Calculated properties

Calculations on BiAsS3 (R3m) with DFT (LDA) yield a formation energy per atom of -0.3 eV/atom.
Calculations on β-trilithium nitride (P63/mmc) with HLE16 yield a conduction-band effective mass of 0.42 mₑ.
With DFT-PBEsol, we obtain for ordered Ga0.625Al0.375P0.125Sb0.875 (Pmm2) (remark: doubtful: the gap is so narrow that the bands may be inverted) a conduction-band effective mass of 0.12 mₑ.
With DFT-r2SCAN, we obtain for Mn2Co4SiGe (P4/mmm) (+2% biaxial strain in the (001) plane, other dimensions held) an average nearest-neighbor distance ⟨dNN⟩ of 2.463 Å, a shortest bond length from Co to its first coordination sphere of 2.454 Å and a distance from Co to its farthest first-shell neighbor of 2.891 Å.